Calculated properties

Within DFT-r2SCAN, an O atom (bonded to 2 Ga and 1 Zn; 3.17 Å from the defect) at an O vacancy (charge 0; the missing O was bonded to 2 Ga and 1 Zn; nearest metals Zn at 1.5 Å, Ga at 1.6 Å, Ga at 1.8 Å, Ga at 3.1 Å and Ga at 3.3 Å) in amorphous Ga-Zn oxide (Ga:Zn = 2:1) (remark: not checked against measurements; a learned potential made the glass; with the core hole its sign may differ) is found to have an initial-state O 1s binding-energy shift (relative to its element's mean in the defect-free film) of 0.37 eV and an initial-state O 1s binding-energy shift (relative to the same atom without the defect) of -0.20 eV.